Simulation summary

| Compound | Space group | Case | Theory | Remark | Result |
|---|---|---|---|---|---|
| GaAs | - | pair made of oxygen incorporated on the arsenic sublattice and nitrogen incorporated on the arsenic sublattice, charge +1, Cs symmetry, local vibrational mode: the highest of 6, mainly a stretch of Ga-N | PBEsol at r2SCAN's lattice | - | vibrational wavenumber in the harmonic approximation using a cell with 64 sites and a single k point 497 cm^-1 |
| cubic Y2O3 | Ia-3 | iron incorporated on the yttrium sublattice, charge +1, spin 2, on the Y site with 6 O at a mean 2.28 Å, about Ci symmetry, nucleus: O with 1 Fe at 1.94 Å and 3 Y at 2.37 to 2.43 Å, 1.94 Å from the atom with the most spin, mean of 2 alike | HSE06 hybrid DFT | - | atomic p spin population ρp (PAW sphere) -0.008 electrons |
| amorphous InGaZnO4 of low density (5.24 g/cm³) | - | Zn atom (bonded to 4 O; 3.40 Å from the defect) at interstitial H (charge +1; as a hydroxyl; nearest metals Ga at 2.4 Å, In at 2.6 Å, Zn at 2.7 Å, Ga at 2.9 Å and Zn at 3.4 Å) | r2SCAN meta-GGA | not checked against measurements; a learned potential made the glass; without the cell's charged background, about 0.2 eV higher per unit of positive charge; with the core hole its sign may differ | initial-state Zn 1s core-level binding energy shift relative to the Zn average in the defect-free film -0.16 eV; change in the atom's initial-state Zn 1s binding energy on introducing the defect -0.01 eV |
| surface-bound AlH(CH2CHCH2) on aluminum-terminated Ni2Al3(10-11) | - | - | r2SCAN+rVV10//rev-vdW-DF2 | the same calculation in rev-vdW-DF2 missed its lab check | formation energy E_f with respect to solid aluminum and gaseous CH4 and H2 1.88 eV |